First-principles data

Na<sub>4</sub>TlY<sub>3</sub>O<sub>8</sub> (space group R-3m, #166) by r²SCAN with spin–orbit coupling => hole-band spin splitting 0.00 meV, linear-in-k valence-band spin-splitting parameter 0.00 eV Å, conduction-band spin splitting 0.00 meV, coefficient α of the linear-in-k spin splitting in the conduction band 0.00 eV Å
Fe<sub>3</sub>Ni<sub>8</sub> (space group C2/m, #12) by r2SCAN => net magnetic moment μ 1.31 μB/atom